Computed values

We ran hybrid DFT (HSE06) on H-decorated B_Si near the (001) Si–Si4O5N2 interface (3.5 Å on the silicon side of interface no. 1) (remark: one site in one model; not checked against measurements) and found that its binding energy E_b (> 0 if bound) with respect to the H interstitial 5.5 Å deep in Si, for E_F at the Si VBM is 1.07 eV, its E_b (relative to H_i at 5.5 Å depth in Si, E_F = E_V + E_g/2 of Si, positive if bound) is 1.07 eV and its binding energy with respect to the hydrogen interstitial 5.5 Å deep in the silicon (positive when bound) for a Fermi level at the silicon conduction band edge is 0.48 eV.